First-principles data

We ran SevenNet-l3i5 (machine-learned potential) on Ag8Al in I4/mmm (-1.5% biaxial strain in the (110) plane) and found that its strain energy is 1.806 meV atom⁻¹ and its ⟨σ∥⟩ (tension positive) is -1.149 GPa.